Computed values

Crystal	Symmetry	Functional	Result
ordered BaCaSi0.5Ge0.5S4	Pm	r²SCAN	mean bond length at the Ge site for 4-fold coordination 2.201 Å; mean bond length at the Si site for 4-fold coordination 2.123 Å
Mg2SiGePSb3	P1	r²SCAN	mean bond length at the Ge site for 4-fold coordination 2.578 Å
ordered AlSi0.5Ge0.5P	Cm	r²SCAN	mean bond length at the Ge site for 4-fold coordination 2.381 Å
ordered Sn0.5Ge0.25Si0.25	C2/m	r²SCAN	mean bond length at the Ge site for 4-fold coordination 2.545 Å